Computed values

formula	space group	system	theory	surface energy γ [J/m^2]
Hg2ZnS3	Cmc21	(310) surface	r2SCAN	0.29
Sc6MgNi2	Immm	(101) surface, no spin	r2SCAN	1.29
SrCoRuO5	P21/c	(010) surface	r2SCAN	0.57
(010)-oriented triclinic P4O7Se surface	P-1	-	r2SCAN+rVV10	0.14